formula & space group & case & theory & remark & result \\
\hline
single Ti adatom on monolayer WSe₂ under 1.5% of biaxial tension & - & - & HSE06//r2SCAN+rVV10 & the same calculation in r2SCAN+rVV10 missed its lab check on barriers & hopping diffusion barrier in the easiest direction 0.276 eV \\
gas-phase dissociative ionization of ScCl₃(py) forming the ScCl₃⁺ ion and neutral pyridine plus 2 e⁻ & - & py: pyridine & ωB97M-V//ωB97X-D3(BJ) & not checked against measurements & thermochemical threshold energy at 0 K 12.65 eV \\
bare m-ZrO₂(1̄11) surface & - & ligand transfer O* + COF2 → O-COF* + F*, which hands F to a top Zr atom (originally bonded to 6 O), 1.33 nm² supercell & rev-vdW-DF2//r2SCAN+rVV10 & not checked against measurements; the ligand ends on another atom & reaction energy (from the separated reactants to the product) -2.60 eV \\
Ti2CN & I41/amd & added Ge atom, an ordered alloy, having taken the site of one N, which it pushed off & r2SCAN & - & Bader charge of Ge -0.51 e; magnetic moment of Ge 0 μB; relaxation volume 21.9 Å³; shortest Ge-C distance 1.85 Å; shortest Ge-Ti distance 2.33 Å \\
cubic Y₂O₃ & - & hydrogen in an interstitial position (Hᵢ), total magnetic moment 0 μB for q = +1 and 1 μB for q = 0 & HSE06 & one charge is never the lowest (negative U); the host also self-traps holes; such values missed their lab check & emission width at 0 K (hole capture at charge 0) 0.56 eV \\
bixbyite In₂O₃ & Ia3̄, no. 206 & nitrogen-nitrogen pair (NO–NO), charge +2, spin 1, about C2 symmetry, nucleus: O with 4 In at 2.16 to 2.23 Å, 2.83 Å from the atom with the most spin, mean of 2 alike & r2SCAN on HSE06 geometries & - & quadrupole coupling eQVzz/h of ¹⁷O 1.04 MHz; net spin on the atom (in its Voronoi cell) 0.028 electrons \\
clean Co(0001) & - & surface Co atom (bonded to 9 Co, and to O and C of the adsorbate; level with the adsorbate-free surface's top heavy atom; one of 2 alike) beside the adsorbed product of the step Mo(CO)6 → Mo(CO)5* + CO*, coverage 1.19 × 10¹⁴ cm⁻² & RPBE ΔSCF on r2SCAN+rVV10 geometries & its lab check passed, but had no case like this; the product may have lower forms; about the mean of a spin-split line & core-level Co 2p3/2 binding-energy shift (relative to the substrate's own line) -0.08 eV \\
hydroxylated (1̄11) surface of monoclinic HfO₂ with 2.3 terminal OH/nm² and 2.3 bridging OH/nm² & - & band of the Ta-Cl stretch of Cl bonded to Hf and Ta (mixed with the Ta-Cl stretch of Cl bonded to Ta; one mode per cell) at the reacting site after the step O-H* + TaCl5 → O-TaCl4* + HCl, 1.3 nm² surface cell & r2SCAN+rVV10 & not checked against measurements; the product may have lower forms; less sure, as it couples to atoms that were held & infrared intensity (per cell, field normal to the surface) 3.1 km/mol \\
amorphous InGaZnO4 of low density (4.75 g/cm³) & - & random O atom, defect-free & LAK with a full core hole on r2SCAN geometries & such values missed their lab check; a learned potential made the glass & centroid of the O K-edge absorption (over 528 to 548 eV, with 1 eV broadening, calibrated to ZnO's measured peak, mean over the 3 sites where it's bonded to 2 In, 1 Ga and 1 Zn) 538.46 eV; centroid of the O K-edge absorption (over 528 to 548 eV, with 1 eV broadening, calibrated to ZnO's measured peak, mean over the 4 sites where it's bonded to 2 In and 1 Zn) 538.19 eV; centroid of the O K-edge absorption (over 528 to 548 eV, with 1 eV broadening, calibrated to ZnO's measured peak, mean over the 6 sites where it's bonded to 1 In and 2 Ga) 538.61 eV; centroid of the O K-edge absorption (over 528 to 548 eV, with 1 eV broadening, calibrated to ZnO's measured peak, mean over the 14 sites where it's bonded to 1 In, 1 Ga and 1 Zn) 538.54 eV; centroid of the O K-edge absorption (over 528 to 548 eV, with 1 eV broadening, calibrated to ZnO's measured peak, mean over the 4 sites where it's bonded to 1 In, 1 Ga and 2 Zn) 538.41 eV; centroid of the O K-edge absorption (over 528 to 548 eV, with 1 eV broadening, calibrated to ZnO's measured peak, mean over the 4 sites where it's bonded to 1 In and 2 Zn) 538.37 eV \\
α-cristobalite-type SiO₂(101) with a surface OCH₃ concentration of 4.9 × 10¹⁸ m⁻² & - & surface C atom (bonded to 3 H, and to N of the adsorbate; 0.8 Å above the adsorbate-free surface's top heavy atom) beside reacted NH3 (split into CH5N (with CH3 from the slab, with no bond to the surface) and H (on O)), coverage 0.61 × 10¹⁴ cm⁻² & r2SCAN+rVV10 & other products may be lower & shortest bond length C-H 1.09 Å; longest bond length C-H 1.10 Å; bond length C-N (to the adsorbate) 1.47 Å \\
the reactant complex of the gas-phase protolysis InClI2 + HI → InI3 + HCl & - & singlet & ωB97X-D3(BJ) & - & H-Cl distance (bond that the reaction forms) 3.77 Å; H-Cl Mayer bond order (bond that the reaction forms) 0.00 \\
amorphous In-Ga-O with In:Ga = 1:5 & - & Ga atom (bonded to 5 O at 1.87 to 2.08 Å), undefected host, quenched structure no. 8 & r2SCAN with semicore states & such values missed their lab check; a learned potential made the glass & quadrupole coupling C_Q of ⁷¹Ga -8.5 MHz \\